| Compound | Symmetry | System | Method | Result |
|---|---|---|---|---|
| ScAuGe | P63mc | +1% uniaxial strain along [11-20] | DFT (LDA) | density of states within about 0.2 eV of the Fermi energy 0.305 states/eV per atom; E(ε) − E(0) 0.716 meV/atom; tension-positive uniaxial stress 1.321 GPa |
| TaB | Cmcm | +1.5% uniaxial strain along [001], other dimensions held | PBEsol+SOC | density of states within about 0.2 eV of the Fermi energy 0.202 states/eV per atom; mean carrier speed at the Fermi energy 5.930 10⁵ m/s |
| Mg-Au-Al compound MgAu₂Al | Cm, #8 | - | DFT (r2SCAN) | density of states within about 0.2 eV of the Fermi energy 0.216 states/eV per atom; mean carrier speed at the Fermi energy 11.07 10⁵ m/s; ħω_p (directional average) 6.781 eV; bulk resistivity × MFP, directional mean 13.03 10⁻¹⁶ Ω m² |
| Sc3HfAl2C2 | P3m1 | on the lattice of Sc3HfSn2C2 | DFT-PBEsol | density of states within about 0.2 eV of the Fermi energy 0.636 states/eV per atom |